Simulation summary

crystal & symmetry & method & volume-normalized absorption cross section of a small nanosphere in water (400–700 nm) [μm²/μm³] & volume-normalized absorption cross section of a small nanosphere in water (700–1350 nm) [μm²/μm³] \\
\hline
AsLa$_{5}$Ni$_{2}$ & I4/mcm, No. 140 & DFT-r2SCAN & 19 & 5.8 \\
B$_{3}$NiRh$_{3}$ & R$\bar{3}$, No. 148 & DFT-r2SCAN & 16 & 6.1 \\
Ba$_{4}$NZn$_{4}$ & I4/mmm, No. 139 & DFT-r2SCAN & 32 & 14 \\
AuTa$_{5}$ & Cmmm, No. 65 & DFT-r2SCAN & 14 & 4.0 \\
IrRhRuTa & Pmmm, No. 47 & DFT-r2SCAN & 6.7 & 4.5 \\
Au2PdSn & P4/mmm & DFT-r2SCAN & 19 & 5.4 \\
Mn$_{2}$NRh & R$\bar{3}$m, No. 166 & DFT-r2SCAN & 16 & 4.5 \\
SrMg3Pt & P21/m & DFT-r2SCAN & 27 & 4.0 \\
HfInRh$_{2}$ & Fm$\bar{3}$m, No. 225 & DFT-r2SCAN & 12 & 6.1 \\
As$_{2}$Au$_{2}$KLi$_{2}$ & R$\bar{3}$m, No. 166 & DFT-r2SCAN & 20 & 6.8 \\
Ni2CuIn & Pmmn & DFT-r2SCAN & 21 & 5.9 \\
NbNi5Zn2 & I4/mmm & DFT-r2SCAN & 9.5 & 2.7 \\